Simulation summary

Br/Cu(111) with 6.1 Br atoms nm⁻² adsorbed on the originally clean surface, removal of one surface atom as CuBr(g), 0.66 nm² cell
functional: RPBE//r2SCAN+rVV10
remark: not checked against measurements; an upper bound
removal energy of the most easily removed site found, with surface species providing any ligands: 2.71 eV

clean RuAl(110), surface Ru atom (bonded to 6 Al and 4 Ru, and to C of the adsorbate; 0.1 Å above the adsorbate-free surface's top heavy atom; one of 2 alike) beside reacted Cr(CO)6 (split into C5CrO5 (on Al and Ru) and CO (on Al and Ru)), coverage 1.00 per nm²
functional: RPBE ΔSCF on r2SCAN+rVV10 geometries
remark: its lab check passed, but had no case like this; its calibration, in a metal, may not carry over; other products may be lower
Ru 3d5/2 binding energy (referenced to the Fermi level, calibrated to one measured line): 278.74 eV

H-terminated Si(110), reaction SnCl2(g) + H* → SnHCl2* (insertion in a surface bond) at a surface Si atom, 1.25 nm² cell
functional: r2SCAN+rVV10
remark: its k-points omit Γ, so the gap may be too wide
calculated initial band gap Eg of the thin slab with its surface states: 2.07 eV
calculated energy gap of the thin slab including surface states at the reaction's saddle point: 1.47 eV
calculated band gap of the thin slab with adsorbed products (surface states included): 2.06 eV

a free-standing (100) film of 6 cation layers cut from non-polar orthorhombic (Pbcn) HfO2, indexed on a 4.9 × 5.7 × 5.2 Å cell, with 2 H2O taken up on each face per 30 Å² cell
functional: LDA on r2SCAN+rVV10 geometries
remark: not checked against measurements
excess energy over the bulk monoclinic (P21/c) polymorph and free H2O molecules at 0 K: 68.2 meV per cation
E_rel of the parent crystal (reference: bulk monoclinic P21/c): 184.9 meV per cation

the reaction CH3C* → CH3* + C* on N/Ti-terminated TiN(100)
functional: rev-vdW-DF2
remark: not checked against measurements
ΔEr (each adsorbed species calculated separately): 0.88 eV

Pt in place of one Mo atom 1.1 Å below the Si-terminated tetragonal MoSi2(112) surface
functional: BEEF-vdW on rescaled rev-vdW-DF2 geometries
remark: the same calculation in rev-vdW-DF2 missed its lab check on pure metals
substitutional formation energy E_form (Pt supplied by solid platinum, Mo removed to solid molybdenum): 0.44 eV
impurity segregation energy, E(this site) − E(same site type 5.0 Å deep): -0.99 eV

hydrolysis of the Si–Sn bond in the SiGeSn cluster model SiH2(OH)-SnH3 by H2O in aqueous solution, 3 further explicit waters, in pure water, direct path with no adduct
functional: ωB97M-V/C-PCM//B3LYP-D4
remark: this method missed its lab check; the change with temperature is unreliable
log10(k_Eyring/s⁻¹) per bond at 80 °C in pure water: 2.9
log10(k_Eyring/s⁻¹) per bond at 160 °C in pure water: 3.3

fluorinated silicate glass (SiOF) containing 7 at.% F (Si36F8O68 cell), reaction Si-O + HF → Si-F + H-O of one molecule with one Si-O bond, at one 1.63 Å bond picked for a low product, with the attacked Si bonded to 4 O, and the leaving O to 2 Si at an angle of 123° to the bond
functional: PBE0-D3(BJ) on r2SCAN+rVV10 geometries
remark: the same calculation in r2SCAN+rVV10 missed its lab check on reaction energies; the glass is a bond-switching model
ΔEr with respect to the isolated gas molecule and the empty glass host (exothermic if < 0): -0.54 eV